Q: What does PET-OMat-S (machine-learned potential) give for a (111)-oriented Al3 U1 surface (Pm-3m, no. 221) (9.7 Å thick) (remark: not the ground state)?
A: The surface energy per unit area is 1.32 J m-2.